Computed values

crystal & system & functional & remark & IR band intensity per simulation cell (sum over both field directions parallel to the surface) [km/mol] \\
\hline
H-terminated Si(110) (one H per surface Si atom) & band of the antisymmetric C-H stretch of CH3 bonded to Si (6 modes per cell) at the reacting site after the step Si-H* + SiMe3(NMe2) → Si-SiMe3* + HNMe2, cell area 1.3 nm² & PBEsol & not checked against measurements; the product may have lower forms; rough, from few k-points & 32 \\
α-cristobalite SiO2(101) with 4.9 single silanols per nm² & band of the skeletal bend at C bonded to three C and Hf (mixed with the C-C stretch of CH3 bonded to C; 4 modes per cell) at the reacting site after the step O-H* + Hf(MeCp)2Me(OMe) → O-Hf(MeCp)2(OMe)* + CH4, 1.6 nm² cell & PBEsol & not checked against measurements; the product may have lower forms; rough, from few k-points & 32 \\